First-principles data

With DFT (r2SCAN), we obtain for substitutional Zr on the B site (Zr_B) in c-boron monoarsenide (remark: this charge state isn't settled) a distance from the Zr atom to its nearest neighbour, As (charge 0) of 2.41 Å and a displacement of the Zr atom from the lattice site (charge 0) of 1.27 Å.
With DFT (r2SCAN), we obtain for substitutional Zr on the Ga site (Zr_Ga) in CuAu-I AlGaAs₂ (an ordered alloy) a distance from the Zr atom to its nearest neighbour, As (charge +1) of 2.60 Å, a displacement of the Zr atom from the lattice site (charge +1) of 0.05 Å, a distance from the Zr atom to its nearest neighbour, As (charge 0) of 2.62 Å and a displacement of the Zr atom from the lattice site (charge 0) of 0.03 Å.